Relaxed structures from a DFT study of the reaction Mg-O + NH3 → Mg-NH2 + H-O of one molecule with one Mg-O bond in amorphous MgSiO3

They can include metastable forms, forms that only their symmetry keeps from distorting, and reference structures, such as a clean host or a free molecule. Many lattices were held, and may come from another functional. Learned potentials proposed many of the starting structures, and made any amorphous part.

A cell of the film after the reaction (3 H, 22 Mg, 1 N, 66 O and 22 Si atoms), relaxed in r2SCAN+rVV10:
114
Lattice="10.9945 -0.0301 -0.0708 -0.03 10.5955 -0.1813 -0.0711 -0.1812 11.2351" pbc="T T T"
O 2.664 8.143 -0.048
Mg 2.544 1.405 0.123
O 3.907 10.522 0.068
Si 1.006 4.492 0.236
O 4.174 3.648 0.304
Mg 6.786 1.334 0.477
Si 9.258 3.46 0.555
O 8.026 4.517 0.876
Si 3.358 9.271 0.916
Mg 4.226 5.624 1.043
O 10.301 9.467 0.976
O 10.679 4.077 1.088
O 8.907 1.977 1.211
O 2.015 5.357 1.25
O 8.531 7.074 1.245
O 6.893 10.226 1.321
O 4.669 8.625 1.669
Si 4.372 2.984 1.818
Si 7.847 5.839 1.897
O 6.151 6.065 1.907
Mg 8.557 8.903 1.931
O 3.112 1.988 1.971
O 5.836 2.292 2.003
O 2.337 9.829 2.057
H 6.034 6.991 2.241
Si 5.89 9.511 2.345
Mg 0.465 10.126 2.522
O 4.257 4.326 2.675
Si 9.414 1.476 2.794
Si 1.758 5.94 2.814
O 0.511 7.013 2.809
O 0.035 1.496 2.853
O 6.782 8.457 3.162
O 8.932 0 3.253
Mg 3.39 0.541 3.272
O 3.107 6.744 3.271
O 7.917 5.338 3.458
O 5.292 0.027 3.605
Mg 5.846 4.786 3.595
Mg 6.75 1.614 3.738
O 8.613 2.554 3.667
O 1.421 4.698 3.747
Mg 1.104 2.811 3.791
O 9.144 7.91 3.856
Si 10.711 7.579 4.043
O 0.361 9.175 4.325
O 2.41 1.592 4.566
O 5.413 6.345 4.597
Mg 7.285 7.1 4.552
O 6.217 3.262 4.808
Si 3.904 6.919 4.767
Mg 8.52 4.027 4.926
Mg 8.465 9.659 4.855
O 4 8.455 5.254
O -0.036 6.63 5.374
Mg 5.437 9.893 5.358
O 7.33 0.665 5.521
O 0.243 3.323 5.618
Mg 1.218 5.128 5.712
O 3.043 6.026 5.837
O 10.765 0.725 5.946
O 7 8.606 5.871
Si 0.146 9.745 5.941
Si 3.079 1.661 6.017
O 3.891 3.104 6.19
O 8.028 5.895 6.171
O 4.018 0.428 6.261
Si 5.51 3.242 6.259
O 9.757 8.996 6.291
O 8.519 2.962 6.614
Si 0.297 2.134 6.706
Mg 9.684 7.071 6.737
Si 7.633 1.614 6.822
O 1.416 9.45 6.775
O 5.66 4.724 6.908
Mg 3.286 9.293 6.949
O 1.905 1.849 7.145
O 6.129 2.141 7.253
Mg 3.655 5.115 7.433
Si 6.957 5.62 7.383
Si 6.55 8.491 7.434
O 5.323 9.486 7.65
O 1.709 4.612 7.811
O 6.131 6.96 7.776
O 8.268 0.774 8.047
O 10.393 5.731 7.955
O 10.785 2.473 8.126
Mg 9.328 3.905 8.293
O 7.823 8.801 8.421
O 7.686 4.952 8.636
Si 0.851 5.676 8.711
Mg 2.254 2.943 8.819
O 1.912 6.916 8.761
O 3.017 9.259 8.934
O 4.021 4.016 8.996
Si 7.956 10.298 9.06
Mg 4.631 10.358 9.419
O 3.722 1.617 9.69
Si 1.999 8.279 9.666
Mg 10.549 1.629 9.843
H 4.853 6.165 9.765
O 0.412 8.648 9.883
O 9.381 10.394 9.895
Si 4.621 2.946 10.038
O 6.673 0.064 10.071
O 9.256 3.077 10.206
O 6.193 2.772 10.313
Mg 6.86 4.628 10.345
O 0.549 5.305 10.266
O 1.468 2.976 10.72
N 5.316 6.002 10.657
Si 10.675 9.731 10.742
H 5.742 6.908 10.878
O 0.687 0.465 10.99

A cell of the film with the gas or its products, at a minimum along the reaction's path (3 H, 22 Mg, 1 N, 66 O and 22 Si atoms), relaxed in r2SCAN+rVV10:
114
Lattice="11.1061 0.2487 0.2754 0.2443 10.8023 -0.1162 0.2695 -0.1148 10.902" pbc="T T T"
Si 4.98 7.381 0.25
O 5.723 8.791 0.367
O 4.942 2.993 0.481
O 10.123 6.622 0.538
O 5.849 6.102 0.642
Mg 8.617 8.444 0.598
Si 3.873 1.782 0.716
O 4.604 0.392 0.776
O 9.22 1.545 0.829
O 9.274 4.14 1.076
O 1.376 6.789 1.076
Mg 7.539 2.802 1.235
Mg 3.745 9.65 1.176
O 3.756 7.596 1.328
Mg 6.457 10.48 1.556
Si 9.474 5.619 1.664
O 3.334 5.028 1.755
O 8.087 6.451 1.778
Si 2.718 6.447 1.949
H 10.503 10.166 1.873
Si 6.587 5.861 2.068
O 3.232 2.217 2.168
Mg 10.188 2.569 2.211
O 6.545 4.303 2.371
O 2.563 10.551 2.401
O 6.807 1.408 2.461
Mg 4.549 3.804 2.499
O 7.673 9.057 2.546
H 0.335 9.561 2.866
N 10.587 10.314 2.892
O 0.649 1.861 2.987
O 5.148 9.511 3.048
H 10.691 0.468 3.122
Si 2.152 1.27 3.07
O 10.174 5.517 3.103
O 6.045 6.885 3.238
Si 6.389 8.545 3.448
O 2.41 6.801 3.49
O 8.932 2.325 3.789
Si 7.427 1.718 3.9
O 10.062 7.904 4.235
Mg 9.047 9.575 4.165
Mg 3.462 9.993 4.211
O 4.465 4.333 4.42
Mg 0.962 7.668 4.441
O 2.829 1.183 4.55
Si 9.784 6.342 4.492
O 6.398 2.62 4.759
O 7.563 0.352 4.86
O 1.522 9.537 4.853
Mg 3.009 5.519 4.96
O 6.876 8.494 4.989
O 8.448 5.783 5.154
O 11.107 6.049 5.428
Mg 10.003 1.887 5.475
Si 5.423 3.659 5.508
O 1.827 3.962 5.53
Mg 6.652 6.542 5.513
O 4.179 9.011 5.746
O 10.141 10.537 5.776
Si 0.39 4.474 6.001
O 2.008 7.089 6.032
Si 0.615 10.215 5.99
Mg 2.356 2.162 6.128
O 10.271 3.697 6.242
O 0.589 1.034 6.437
O 6.364 4.658 6.369
O 4.457 6.502 6.351
Si 3.427 7.777 6.45
Si 7.424 0.645 6.525
O 5.747 0.656 6.636
O 4.436 2.844 6.59
Mg 8.35 4.244 6.633
Mg 6.054 9.183 6.681
O 8.285 1.985 6.794
O 7.815 10.091 7.282
O 6.944 7.214 7.438
O 0.544 9.322 7.372
Mg 0.586 7.233 7.519
Si 4.839 1.591 7.581
O 0.614 5.074 7.557
O 9.684 7.66 7.577
Mg 9.632 9.632 7.709
O 3.359 0.95 7.876
Mg 5.49 5.881 7.969
O 3.048 8.237 7.959
O 1.943 2.911 8.348
Si 8.367 6.994 8.274
O 8.544 5.363 8.393
Mg 10.672 1.595 8.501
O 5.319 9.468 8.533
Si 0.812 4.01 8.798
O 5.598 1.917 8.948
Si 2.339 1.458 9.081
Si 4.047 8.688 9.137
O 9.419 0.339 9.188
O 5.279 4.496 9.188
O 1.059 0.557 9.258
O 10.585 3.391 9.255
O 0.921 7.409 9.448
O 4.662 7.179 9.624
Mg 1.134 9.408 9.582
Mg 6.933 9.408 9.609
O 8.164 7.804 9.688
Si 5.891 3.255 9.897
Mg 8.99 4.218 9.909
O 1.224 4.85 10.102
O 7.449 3.213 10.294
O 3.121 9.36 10.26
O 3.018 1.793 10.477
Si 0.857 6.359 10.627
Si 9.282 0.121 10.797
O 10.508 9.646 11.043
O 8.034 10.299 10.951

A cell of the film with the gas or its products, at a minimum along the reaction's path (3 H, 22 Mg, 1 N, 66 O and 22 Si atoms), relaxed in r2SCAN+rVV10:
114
Lattice="11.1061 0.2487 0.2754 0.2443 10.8023 -0.1162 0.2695 -0.1148 10.902" pbc="T T T"
Si 4.984 7.341 0.248
O 5.702 8.764 0.369
O 4.956 3.017 0.451
O 5.861 6.067 0.645
O 10.115 6.726 0.558
Mg 8.671 8.407 0.554
Si 3.946 1.775 0.696
O 4.651 0.376 0.762
O 9.244 1.512 0.765
O 9.124 4.282 0.871
O 1.39 6.787 1.042
Mg 7.709 2.847 1.224
Mg 3.797 9.617 1.186
O 3.77 7.541 1.34
Mg 6.51 10.485 1.548
Si 9.44 5.644 1.602
O 3.255 4.969 1.791
O 8.092 6.543 1.816
Si 2.697 6.422 1.945
H 10.705 9.944 2.011
Si 6.621 5.886 2.074
O 3.392 2.204 2.202
O 6.889 1.42 2.431
O 6.593 4.329 2.39
O 2.592 10.575 2.399
Mg 10.178 1.527 2.459
Mg 4.621 3.85 2.465
O 7.631 9.091 2.577
O 0.865 2.027 2.927
N 10.563 10.422 2.907
H 0.939 2.997 2.987
O 10.151 5.484 3.039
Si 2.374 1.258 3.093
O 5.095 9.501 3.051
H 0.332 10.026 3.139
O 6.016 6.888 3.231
O 2.38 6.8 3.481
Si 6.353 8.551 3.458
Si 7.419 1.688 3.915
O 8.951 2.246 3.883
Mg 9.085 9.584 4.08
O 10.03 7.871 4.225
Mg 3.448 9.919 4.25
O 4.413 4.299 4.402
Si 9.76 6.302 4.435
Mg 0.915 7.705 4.38
O 2.888 1.16 4.606
O 6.348 2.587 4.727
O 7.509 0.309 4.867
Mg 2.956 5.495 4.948
O 1.507 9.562 4.862
O 6.8 8.47 5.004
O 8.421 5.748 5.103
O 11.073 5.985 5.38
Si 5.382 3.632 5.484
O 1.758 3.89 5.475
Mg 6.637 6.52 5.464
Mg 9.846 1.819 5.654
O 4.138 8.949 5.774
O 10.114 10.521 5.816
Si 0.335 4.43 5.985
O 1.93 7.096 6.011
Si 0.592 10.206 6.015
Mg 2.329 2.137 6.185
O 10.21 3.66 6.253
O 6.325 4.647 6.32
O 4.352 6.427 6.365
Si 7.336 0.591 6.527
O 0.561 1.026 6.467
Si 3.361 7.729 6.469
O 5.664 0.599 6.621
O 4.41 2.824 6.591
Mg 8.299 4.251 6.593
Mg 6.011 9.116 6.702
O 8.16 1.952 6.812
O 7.755 10.055 7.301
O 6.895 7.19 7.407
O 0.527 9.306 7.387
O 0.609 5.043 7.527
Mg 0.53 7.21 7.496
O 9.641 7.646 7.549
Si 4.797 1.559 7.574
Mg 9.594 9.616 7.688
O 3.311 0.942 7.888
Mg 5.461 5.847 7.935
O 3.015 8.195 7.983
Si 8.322 6.976 8.24
O 8.503 5.346 8.33
O 1.933 2.905 8.397
O 5.287 9.43 8.546
Mg 10.687 1.56 8.569
Si 0.771 3.999 8.795
O 5.548 1.862 8.947
O 9.387 0.317 9.148
Si 2.331 1.452 9.128
O 10.548 3.376 9.198
O 5.362 4.458 9.152
Si 4.025 8.64 9.155
O 1.063 0.537 9.309
O 0.917 7.381 9.408
O 4.648 7.13 9.63
Mg 1.138 9.369 9.563
Mg 6.911 9.381 9.609
O 8.124 7.764 9.664
Mg 8.934 4.195 9.832
Si 5.932 3.199 9.864
O 1.143 4.844 10.105
O 7.477 3.07 10.241
O 3.119 9.318 10.289
O 3.021 1.765 10.528
Si 0.832 6.37 10.615
Si 9.528 10.876 10.639
O 8.047 10.24 10.936
O 10.519 9.608 10.971

A cell of the film with the gas or its products, at a minimum along the reaction's path (3 H, 22 Mg, 1 N, 66 O and 22 Si atoms), relaxed in r2SCAN+rVV10:
114
Lattice="10.9945 -0.0301 -0.0708 -0.03 10.5955 -0.1813 -0.0711 -0.1812 11.2351" pbc="T T T"
O 2.695 8.213 -0.048
Mg 2.651 1.391 0.07
O 4.03 10.511 0.054
Si 1.126 4.488 0.215
O 4.436 3.808 0.355
Si 9.353 3.475 0.522
Mg 6.968 1.234 0.632
O 8.22 4.573 0.862
Si 3.43 9.301 0.929
O 10.812 4.025 1.049
O 10.343 9.443 0.958
O 8.22 7.055 1.06
O 8.97 1.999 1.21
O 2.114 5.365 1.232
Mg 4.396 5.77 1.15
O 6.942 10.06 1.258
O 4.693 8.634 1.748
O 3.254 1.992 1.834
Si 4.494 3.019 1.831
O 6.164 5.681 1.898
Si 7.755 5.788 1.945
Mg 8.583 8.867 1.881
O 5.971 2.318 1.99
O 2.395 9.899 2.035
Si 5.938 9.505 2.386
Mg 0.52 10.157 2.484
Si 9.478 1.529 2.8
O 4.215 4.203 2.849
Si 1.837 5.956 2.784
O 0.617 7.061 2.757
O 0.099 1.518 2.868
O 8.929 0.065 3.194
Mg 3.456 0.627 3.215
O 3.204 6.735 3.245
O 6.846 8.665 3.405
O 5.348 0.123 3.546
O 8.037 5.45 3.52
Mg 5.835 4.809 3.62
O 8.704 2.621 3.681
O 1.439 4.75 3.734
O 9.223 7.948 3.688
Mg 6.83 1.692 3.774
Mg 1.153 2.864 3.795
Si 10.775 7.616 3.971
O 0.416 9.215 4.28
O 2.54 1.705 4.529
Mg 7.29 7.116 4.578
O 5.459 6.352 4.673
Mg 8.437 9.647 4.741
Si 3.957 6.95 4.761
O 6.351 3.341 4.885
Mg 8.559 4.098 4.944
O 4.045 8.493 5.237
O -0.016 6.673 5.316
Mg 5.505 9.877 5.258
O 7.417 0.725 5.508
O 0.329 3.357 5.616
Mg 1.26 5.181 5.693
O 3.073 6.083 5.828
O 10.85 0.766 5.944
O 7.047 8.647 5.949
Si 0.182 9.772 5.893
Si 3.199 1.719 5.985
O 4.12 0.463 6.214
O 4.023 3.142 6.244
O 8.083 5.952 6.248
O 9.771 9.033 6.199
Si 5.635 3.3 6.331
Si 0.4 2.169 6.699
O 8.613 3.031 6.658
Mg 9.751 7.122 6.709
O 1.442 9.433 6.736
Si 7.762 1.649 6.805
Mg 3.327 9.366 6.934
O 5.774 4.747 7.049
O 2.017 1.878 7.115
O 6.27 2.182 7.32
Mg 3.718 5.245 7.447
Si 7.042 5.705 7.49
Si 6.576 8.557 7.496
O 5.346 9.54 7.728
O 1.765 4.683 7.762
O 6.156 7.022 7.833
O 8.395 0.794 8.019
O 10.473 5.825 7.966
O 10.92 2.523 8.127
Mg 9.414 3.987 8.357
O 7.832 8.866 8.518
Si 0.94 5.736 8.7
Mg 2.303 3.018 8.772
O 7.806 5.172 8.802
O 2.017 6.966 8.77
O 3.013 9.385 8.934
O 3.988 4.186 9.047
Si 8.043 10.384 9.075
H 6.673 2.628 9.302
Mg 4.728 -0.154 9.611
O 3.867 1.746 9.728
Si 2.052 8.345 9.661
Mg 10.696 1.653 9.837
H 4.785 6.528 9.829
O 0.445 8.656 9.857
O 9.493 -0.152 10.087
O 6.786 0.29 10.068
O 6.29 2.992 10.118
Si 4.654 3.147 10.054
O 9.365 3.041 10.18
O 0.643 5.298 10.242
Mg 7.226 5.769 10.619
O 1.602 2.981 10.689
N 5.282 6.429 10.712
Si 10.738 9.74 10.739
O 0.778 0.454 11.008
H 5.418 7.397 11.027

A cell of the film after the reaction (3 H, 22 Mg, 1 N, 66 O and 22 Si atoms), relaxed in r2SCAN+rVV10:
114
Lattice="10.9945 -0.0301 -0.0708 -0.03 10.5955 -0.1813 -0.0711 -0.1812 11.2351" pbc="T T T"
O 2.694 8.215 -0.02
Mg 2.636 1.398 0.077
O 4.032 10.516 0.097
Si 1.164 4.492 0.212
O 4.443 3.798 0.333
Si 9.408 3.454 0.518
Mg 7.008 1.195 0.689
O 8.288 4.577 0.829
O 10.862 3.991 1.045
Si 3.445 9.289 0.955
O 10.377 9.512 1.029
O 8.996 1.994 1.228
O 2.108 5.411 1.231
Mg 4.374 5.801 1.208
O 8.41 7.127 1.256
O 6.972 10.025 1.274
O 6.244 5.64 1.73
O 3.261 2.021 1.847
Si 4.515 3.034 1.815
O 4.715 8.615 1.76
Si 7.833 5.821 1.908
O 5.993 2.33 1.981
Mg 8.629 8.914 1.953
O 2.421 9.893 2.07
Si 5.95 9.501 2.397
Mg 0.569 10.164 2.548
Si 9.497 1.538 2.826
O 4.271 4.253 2.803
Si 1.818 5.988 2.78
O 0.595 7.09 2.796
O 0.115 1.509 2.901
O 8.901 0.096 3.244
Mg 3.483 0.646 3.205
O 3.199 6.755 3.219
O 5.361 0.145 3.528
Mg 5.933 4.816 3.54
O 7.999 5.43 3.504
O 6.82 8.709 3.482
O 8.728 2.644 3.69
O 1.439 4.766 3.717
Mg 6.867 1.683 3.795
Mg 1.185 2.875 3.778
O 9.207 7.971 3.816
Si 10.767 7.629 4.027
O 0.412 9.225 4.329
O 2.545 1.687 4.525
O 5.476 6.355 4.586
Mg 7.313 7.124 4.578
Si 3.974 6.94 4.732
Mg 8.446 9.663 4.818
O 6.378 3.348 4.872
Mg 8.559 4.113 4.952
O 4.053 8.47 5.249
Mg 5.516 9.834 5.216
O -0.006 6.679 5.362
O 7.436 0.737 5.557
O 0.35 3.361 5.595
Mg 1.267 5.186 5.678
O 3.093 6.056 5.786
Si 0.192 9.787 5.941
O 10.838 0.776 5.969
Si 3.219 1.7 5.977
O 7.047 8.647 5.99
O 4.151 0.451 6.204
O 4.037 3.129 6.208
Si 5.642 3.316 6.305
O 8.075 5.947 6.253
O 9.79 9.054 6.28
Si 0.416 2.183 6.682
O 8.667 3.032 6.662
Mg 9.727 7.132 6.732
Si 7.789 1.675 6.838
O 1.472 9.476 6.76
O 5.735 4.776 7.008
Mg 3.353 9.367 6.961
O 2.031 1.884 7.098
O 6.302 2.242 7.335
Mg 3.696 5.204 7.403
Si 7.026 5.693 7.489
Si 6.561 8.556 7.53
O 1.723 4.731 7.723
O 5.32 9.52 7.777
O 6.172 7.017 7.863
O 10.429 5.849 8.005
O 8.417 0.844 8.085
O -0.019 2.583 8.2
Mg 9.427 4.015 8.365
O 7.804 8.903 8.547
Si 0.914 5.765 8.698
Mg 2.177 3.04 8.757
O 7.747 5.056 8.772
O 1.981 6.997 8.785
O 3.892 4.14 9.002
O 2.993 9.405 8.972
Si 8.01 10.405 9.113
H 6.612 2.813 9.189
Mg 4.719 -0.168 9.653
Mg 10.565 1.555 9.729
O 3.881 1.696 9.734
Si 2.037 8.361 9.696
H 4.649 6.479 9.815
O 0.435 8.676 9.919
Si 4.566 3.131 10.025
O 6.233 3.145 10.027
O 9.451 -0.17 10.144
O 6.764 0.35 10.099
O 9.365 3.013 10.173
O 0.646 5.268 10.226
Mg 6.855 5.096 10.579
O 1.706 3.012 10.716
N 5.179 6.293 10.664
Si 10.733 9.769 10.79
H 5.554 7.213 10.926
O 0.741 0.508 10.976

A cell of the film with the gas or its products, at a minimum along the reaction's path (3 H, 22 Mg, 1 N, 66 O and 22 Si atoms), relaxed in r2SCAN+rVV10:
114
Lattice="10.9693 -0.3859 0.3161 -0.3975 10.651 0.1756 0.3223 0.1796 11.1944" pbc="T T T"
O 1.758 10.074 0.407
O 9.355 5.782 0.598
O 1.192 6.652 0.747
Mg 5.053 6.991 0.702
Mg 0.679 8.527 0.735
O 1.037 1.928 0.86
O 9.384 0.998 1.025
O 3.651 8.405 1.057
O 7.962 3.62 1.221
Si 1.672 3.443 1.296
O 6.261 8.633 1.299
Mg 4.462 1.995 1.514
O 6.348 1.503 1.741
H 7.673 8.069 1.784
H 8.592 6.812 1.942
Mg 1.794 0.173 2.019
O 3.081 3.368 2.073
H 9.247 8.236 2.189
O 0.611 4.107 2.335
Mg 10.599 5.38 2.267
O 10.656 9.225 2.307
N 8.399 7.701 2.412
Mg 9.647 -0.167 2.571
O 4.665 6.378 2.644
O 3.541 0.724 2.76
Si 7.785 3.861 2.871
Mg 3.253 7.861 2.954
Si 6.879 1.058 3.175
O 6.324 4.462 3.187
O 1.694 9.071 3.19
Mg 6.334 8.652 3.293
O 8.914 4.85 3.397
O 7.399 10.384 3.39
O 10.551 6.841 3.538
Si 0.168 8.681 3.578
O 7.846 2.369 3.657
Mg 3.218 4.665 3.684
O 10.962 0.976 3.843
Si 5.628 5.821 3.85
O 4.511 9.152 3.824
Si 4.336 -0.022 3.959
Mg 0.563 3.171 4.045
O 2.278 6.38 4.053
O 5.678 0.923 4.252
Mg 8.667 6.734 4.322
O 6.683 6.937 4.328
O 9.885 9.239 4.553
O 2.336 3.334 4.895
O 4.667 5.275 5.024
Si 10.551 0.027 5.078
O 0.667 8.146 5.294
Si 1.55 6.788 5.407
O 3.058 10.581 5.513
Mg 8.348 2.11 5.584
O 10.03 3.079 5.593
O 0.772 0.088 5.781
O 9.189 0.388 5.853
O 0.501 5.551 5.915
O 4.621 2.692 6.299
Si 3.022 3.041 6.345
O 8.869 7.676 6.277
Si 2.284 0.207 6.381
Si 10.158 4.284 6.609
O 8.779 5.135 6.726
O 2.434 6.907 6.773
O 2.309 1.702 6.956
O 7.141 2.274 7.013
Mg 4.426 5.636 6.954
Mg 8.303 9.419 6.965
Mg 0.017 8.793 7.06
O 2.9 4.302 7.328
Si 5.714 2.862 7.493
Si 8.791 6.605 7.488
O 1.767 9.714 7.715
Mg 1.447 5.385 7.811
O 4.885 7.369 7.923
O 6.654 9.513 7.907
O 10.562 3.746 8.127
O 5.6 4.348 8.143
Mg 3.066 8.137 8.249
O 10.199 6.701 8.317
O 7.453 6.946 8.322
O 9.663 9.5 8.436
Si 6.224 8.048 8.5
Mg 7.241 0.804 8.556
O 5.447 1.702 8.69
O 8.631 2.032 9.402
Si 9.664 3.234 9.433
O 1.71 6.422 9.416
O 2.951 1.736 9.592
Mg 1.773 10.637 9.593
O 3.441 9.351 9.701
O 8.836 4.563 9.888
Si 4.456 1.807 10.025
Si 9.969 9.491 10.017
Mg 5.415 4.813 10.113
O 6.171 8.253 10.13
O 0.185 8.83 10.087
Mg 10.761 6.541 10.21
O 11.168 0.261 10.265
O 7.26 0.158 10.415
O 10.823 2.891 10.524
Si 2.436 6.016 10.848
O 4.044 6.132 10.76
O 5.033 3.061 10.883
O 8.682 9.046 10.884
O 4.78 0.586 11.134
O 2.086 4.444 11.112
Si 7.059 9.307 11.051
O 6.868 5.726 11.248
Si 3.603 9.767 11.253
Si 11.022 1.508 11.352
Mg 7.929 1.702 11.415
Si 8.347 5.114 11.363

A cell of the film after the reaction (3 H, 22 Mg, 1 N, 66 O and 22 Si atoms), relaxed in r2SCAN+rVV10:
114
Lattice="10.9693 -0.3859 0.3161 -0.3975 10.651 0.1756 0.3223 0.1796 11.1944" pbc="T T T"
O 1.8 10.031 0.448
O 9.406 5.872 0.687
Mg 5.084 6.82 0.673
Mg 0.697 8.473 0.693
O 1.351 6.652 0.811
O 1.051 1.891 0.885
O 9.375 0.831 1.074
O 3.874 8.493 1.084
O 8.039 3.637 1.239
Si 1.678 3.407 1.318
H 5.154 8.939 1.331
O 6.214 8.867 1.344
Mg 4.487 1.985 1.517
O 6.384 1.5 1.747
H 7.697 7.355 1.882
O -0.239 9.5 1.99
Mg 1.736 0.182 2.099
O 3.102 3.351 2.08
H 9.19 7.639 2.197
Mg 10.606 5.361 2.311
O 0.63 4.084 2.359
Mg 8.953 9.844 2.492
O 4.765 6.441 2.642
N 8.269 7.85 2.562
O 3.57 0.674 2.704
Si 7.819 3.868 2.892
Mg 3.297 7.844 3.008
O 6.353 4.487 3.147
Si 6.885 1.079 3.207
O 1.757 9.042 3.232
Mg 6.483 8.622 3.436
O 8.949 4.827 3.45
Si 0.212 8.645 3.539
O 7.381 10.413 3.516
O 0.355 1.302 3.576
O 10.599 6.788 3.581
O 7.843 2.392 3.68
Mg 3.232 4.617 3.705
O 4.593 9.155 3.807
Si 4.354 -0.033 3.931
Si 5.662 5.81 3.876
Mg 0.633 3.143 4.078
O 2.336 6.352 4.071
O 5.641 0.975 4.239
Mg 8.686 6.714 4.299
O 6.686 6.885 4.48
O 9.937 9.2 4.523
O 2.386 3.334 4.932
Si 10.652 -0.008 5.005
O 4.673 5.22 5.002
O 0.72 8.102 5.331
Si 1.607 6.76 5.431
O 3.059 10.546 5.476
Mg 8.43 2.094 5.561
O 10.096 3.071 5.616
O 9.289 0.391 5.778
O 0.578 5.515 5.965
O 0.366 10.64 6.016
O 4.665 2.65 6.296
O 8.873 7.682 6.278
Si 2.298 0.162 6.364
Si 3.07 3.004 6.367
Si 10.218 4.266 6.643
O 8.839 5.119 6.755
O 2.54 6.851 6.778
O 2.335 1.66 6.938
Mg 4.464 5.625 6.939
Mg 8.353 9.451 6.924
O 7.197 2.228 6.982
Mg 0.036 8.8 7.054
O 2.975 4.247 7.379
Si 5.776 2.836 7.463
Si 8.832 6.607 7.479
O 1.831 9.684 7.722
Mg 1.523 5.344 7.829
O 6.724 9.499 7.938
O 4.953 7.354 7.965
O 5.682 4.328 8.103
O 10.617 3.72 8.17
Mg 3.126 8.132 8.218
O 10.246 6.721 8.289
O 7.515 6.922 8.367
Mg 7.315 0.835 8.543
Si 6.299 8.033 8.528
O 9.65 9.492 8.476
O 5.504 1.695 8.678
O 8.569 2.173 9.448
Si 9.713 3.269 9.491
O 1.698 6.365 9.453
O 3.001 1.681 9.581
Mg 1.79 10.603 9.588
O 3.451 9.272 9.735
Si 4.505 1.791 10.002
O 9.035 4.684 9.955
Si 10 9.453 10.041
Mg 5.482 4.766 10.059
O 0.207 8.774 10.07
Mg 10.727 6.475 10.173
O 6.25 8.243 10.184
O 11.201 0.211 10.306
O 7.359 0.179 10.38
O 10.798 2.813 10.611
O 4.083 6.068 10.733
O 5.061 3.046 10.872
Si 2.466 5.969 10.861
O 8.737 9.026 10.981
Si 7.137 9.343 11.035
O 4.851 0.56 11.094
O 2.093 4.406 11.131
Si 3.628 9.782 11.245
O 6.929 5.71 11.25
Si 11.01 1.424 11.435
Mg 7.979 1.727 11.445
Si 8.439 5.167 11.428

A cell of the film after the gas was taken out (22 Mg, 66 O and 22 Si atoms), relaxed in r2SCAN+rVV10:
110
Lattice="10.9693 -0.3859 0.3161 -0.3975 10.651 0.1756 0.3223 0.1796 11.1944" pbc="T T T"
Mg 7.611 1.501 0.264
O 1.772 9.985 0.443
O 9.3 5.918 0.672
Mg 5.1 6.949 0.709
Mg 0.562 8.499 0.685
O 1.234 6.675 0.824
O 1.046 1.916 0.856
O 9.388 0.993 1.044
O 3.817 8.451 1.108
O 8.022 3.641 1.235
Si 1.644 3.449 1.314
O 6.557 8.371 1.357
Mg 4.412 2.006 1.524
O 6.315 1.55 1.748
Mg 1.737 0.152 2.022
O 3.046 3.38 2.105
O 0.559 4.12 2.323
Mg 10.51 5.403 2.254
O 10.568 9.198 2.264
Mg 9.572 -0.24 2.543
O 4.593 6.307 2.635
O 3.5 0.697 2.744
Si 7.789 3.828 2.877
Mg 3.183 7.864 2.932
O 6.315 4.429 3.146
Si 6.839 1.067 3.175
Mg 6.266 8.69 3.213
O 1.586 9.034 3.187
O 10.299 6.902 3.45
O 7.332 10.376 3.357
O 0.078 1.368 3.513
O 8.91 4.771 3.481
Si 0.016 8.702 3.479
O 7.829 2.343 3.67
Mg 3.273 4.768 3.651
Si 5.689 5.837 3.76
O 4.462 9.141 3.831
Si 4.3 -0.021 3.953
Mg 0.622 3.193 4.042
O 6.838 6.955 3.998
O 2.262 6.419 4.096
O 5.637 0.925 4.243
Mg 8.685 6.517 4.494
O 9.801 9.292 4.52
O 2.418 3.433 4.864
O 4.821 5.4 5.047
Si 10.573 0.054 5.054
O 0.481 8.095 5.244
O 3.452 -0.026 5.346
Si 1.478 6.833 5.416
Mg 8.365 2.126 5.592
O 10.064 3.069 5.586
O 9.218 0.428 5.837
O 0.53 5.517 5.936
O 0.393 10.716 5.929
O 8.688 7.669 6.229
O 4.652 2.717 6.336
Si 3.063 3.124 6.322
Si 2.279 0.294 6.377
Si 10.171 4.268 6.611
O 8.805 5.169 6.632
O 2.283 7.073 6.814
O 2.264 1.814 6.885
Mg 8.316 9.451 6.924
O 7.172 2.236 7.044
Mg 4.593 5.613 6.984
Mg 0.131 8.797 7.084
O 2.97 4.408 7.292
Si 5.755 2.833 7.532
Si 8.766 6.626 7.454
O 1.822 9.813 7.721
Mg 1.486 5.448 7.813
O 4.925 7.388 7.912
O 6.712 9.502 7.969
O 10.499 3.73 8.133
O 5.662 4.32 8.185
O 10.182 6.74 8.245
Mg 3.144 8.245 8.175
O 7.458 6.893 8.36
O 9.714 9.531 8.368
Si 6.265 8.035 8.546
Mg 7.258 0.757 8.67
O 5.471 1.679 8.728
O 2.939 1.668 9.539
O 8.525 2.138 9.511
Si 9.643 3.272 9.482
O 1.593 6.366 9.48
Mg 1.781 10.56 9.634
O 3.474 9.311 9.732
O 8.967 4.682 9.949
Si 10.02 9.472 9.945
Si 4.425 1.782 10.026
O 0.263 8.818 9.965
Mg 5.376 4.792 10.145
Mg 10.639 6.518 10.163
O 6.207 8.213 10.175
O 11.168 0.235 10.28
O 7.363 0.047 10.538
O 10.826 2.856 10.515
O 4.013 6.146 10.751
O 8.78 8.905 10.788
O 4.936 3.056 10.89
Si 2.4 6.02 10.876
O 4.777 0.579 11.134
O 2.075 4.441 11.134
Si 7.197 9.169 11.121
O 6.838 5.662 11.253
Si 3.638 9.739 11.281
Si 11.022 1.488 11.362
Si 8.357 5.178 11.42
